Simulation summary

According to r²SCAN with independent particles and HSE06's gap, at 589 nm, beta-Li<sub>3</sub>PO<sub>4</sub> in Pmn2<sub>1</sub> (gap: HSE06, wavelength: 589, thickness: 500) has a refractive index n at 589 nm (below the direct band gap) of 1.57 and a birefringence at 589 nm (if below the direct band gap) of 0.003.